Crystal; Space group; Theory; Refractive index in r2SCAN; Birefringence in r2SCAN
Tl3VS4; I-43m; r2SCAN, on the structure from r2SCAN+rVV10, of the electrons alone, at long wavelengths; 2.731; 0.000
MgAl2S4; Fd-3m; r2SCAN, on the structure from HSEsol, of the electrons alone, at long wavelengths; 2.257; 0.000
Bi2O2S; Pnma; r2SCAN, on the structure from r2SCAN+D4, of the electrons alone; 3.070; 0.283
K2PtAs2; Pnma; r2SCAN, on the structure from r2SCAN, of the electrons alone, at long wavelengths; 2.445; 0.718
Ca2BN2(N3); R-3m; r2SCAN, on the structure from r2SCAN, of the electrons alone; 1.797; 0.348
Ag2Cd(CN)4; C2/m; r2SCAN, on the structure from r2SCAN, of the electrons alone, at long wavelengths; 1.779; 0.218
NaAs2F7; Imm2; r2SCAN, on the structure from r2SCAN+rVV10, of the electrons alone, at long wavelengths; 1.558; 0.133
Li2Hg3S4; P-1; r2SCAN, on the structure from r2SCAN+rVV10, of the electrons alone; 2.466; 0.504
Y2Mg7S10; P-1; r2SCAN, on the structure from HSE06, of the electrons alone, at long wavelengths; 2.285; 0.048
chalcopyrite CuBSe2; I-42d; r2SCAN, on the structure from r2SCAN, of the electrons alone, at long wavelengths; 2.974; 0.025
chalcostibite CuSbS2; -; r2SCAN, on the structure from r2SCANh, of the electrons alone, at long wavelengths; 3.412; 0.181
CsAuS; Cmcm; r2SCAN, on the structure from r2SCAN+rVV10, of the electrons alone; 2.073; 0.460
Tl3BS3; C2/c; r2SCAN, on the structure from r2SCAN, of the electrons alone, at long wavelengths; 2.561; 0.099